Computed values

Q: What does TPSS give for Ta2TiN3 (P-6) (at the lattice parameters of Ta2VN3)?
A: The density of states within about 0.2 eV of the Fermi level is 0.237 states/eV per atom.

Task: estimate the r²SCAN result for ordered Hf0.25Ti0.75Si (Pm) (under biaxial strain of +1% in the (001) plane).
Answer: density of states within about 0.2 eV of the Fermi level 0.261 states/eV per atom

Q: What does PW91 give for AgNiAsCl (R3m)?
A: The density of states within about 0.2 eV of the Fermi level is 0.663 states/eV per atom and the mean Fermi velocity is 2.792 10⁵ m/s.

Task: estimate the SCAN result for D022 NbPd3 (I4/mmm).
Answer: density of states within about 0.2 eV of the Fermi level 0.435 states/eV per atom and mean Fermi velocity 4.820 10⁵ m/s

Task: estimate the PBE result for NbAlN2 (P-3m1).
Answer: density of states within about 0.2 eV of the Fermi level 0.262 states/eV per atom

Q: What does PBEsol give for NbVP2 (Imm2) (remark: doubtful)?
A: The density of states within about 0.2 eV of the Fermi level is 0.222 states/eV per atom.

Q: What does PBE give for Hg2SeTe (Amm2)?
A: The density of states within about 0.2 eV of the Fermi level is 0.385 states/eV per atom and the mean Fermi velocity is 5.703 10⁵ m/s.

Task: estimate the PBEsol result for In2Al5 (C2/m) (under biaxial strain of +1% in the (100) plane).
Answer: density of states within about 0.2 eV of the Fermi level 0.383 states/eV per atom